potassium silver aluminum fluoride KAg2AlF6 [R-3, No. 148], substitutional Pb on the Al site, 1-in-4 replacement; r2SCAN+rVV10; cell spin magnetic moment 1 μB; maximum atom-resolved spin moment 0.170 μB